First-principles data

Within DFT (r2SCAN), SrHfSi3O9 [P-6c2] is found to have an electronic permittivity of 2.78, an ionic permittivity of 5.54, a refractive index of 1.67, a birefringence of 0.015, a reflectance below the gap of 0.063 and an electronic polarisability of 16.9 Å³ per formula unit.
Within r2SCAN and r2SCAN+rVV10, Ba2Ca2Bi2S [I4/mmm] is found to have an electronic permittivity of 9.41, an ionic permittivity of 14.4, a refractive index of 3.07, a birefringence of 0.230, a reflectance below the gap of 0.258 and an electronic polarisability of 44.3 Å³ per formula unit.
Within hybrid DFT (HSE06), Hf2TiO6 [P42/mnm] is found to have an electronic permittivity of 4.67, a refractive index of 2.16, a birefringence of 0.122, a reflectance below the gap of 0.135 and an electronic polarisability of 14.0 Å³ per formula unit.
hexagonal Cs<sub>3</sub>Mo<sub>2</sub>Br<sub>9</sub> [P6<sub>3</sub>/mmc] was studied in r2SCAN+U+rVV10 and HSE06, where its electronic permittivity equals 3.44, its ionic permittivity equals 2.26, its refractive index equals 1.85, its birefringence equals 0.074, its reflectance below the gap equals 0.090 and its electronic polarisability equals 50.2 Å³ per formula unit.